When In4P3N in #215 is calculated with DFT (LDA) (remark: doubtful), the density of states within about 0.2 eV of the Fermi energy is 0.036 states/eV per atom. We ran rSCAN on ordered Cd0.5Zn0.5 in #187 and found that its density of states within about 0.2 eV of the Fermi energy is 0.245 states/eV per atom and its mean Fermi velocity ⟨vF⟩ is 13.15 10⁵ m/s. We ran DFT-PBEsol on intermetallic AuIn4 in #68 (+2% biaxial strain parallel to (010), zero out-of-plane strain) and found that its density of states within about 0.2 eV of the Fermi energy is 0.388 states/eV per atom and its average in-plane stress (tensile positive) is 2.282 GPa. We ran DFT-PBEsol on lithium antimonide (LiSb2) in #63 (biaxially strained by +1.5% in the (100) plane) and found that its density of states within about 0.2 eV of the Fermi energy is 0.332 states/eV per atom.